At the r²SCAN+rVV10 on r²SCAN geometries level, an extra Ru atom in organosilicate glass (SiCOH) with CH₂ as a quarter of its bridges (q = +1, E_F = E_g/2 above the VBM, average of the lowest-energy sites of all cells) (remark: not checked against measurements; the glass is a bond-switching model) shows an E_sol vs. bulk Ru of 5.07 eV and an E_sol vs. isolated Ru atom of -1.60 eV. According to r²SCAN+rVV10 on r²SCAN geometries, an V atom inserted into amorphous SiO₂ (q = +1, E_F = E_g/2 above the VBM, average of the lowest-energy sites of all cells) (remark: not checked against measurements; a learned potential made the glass) has an E_sol vs. bulk V of 1.85 eV and an E_sol vs. isolated V atom of -3.06 eV.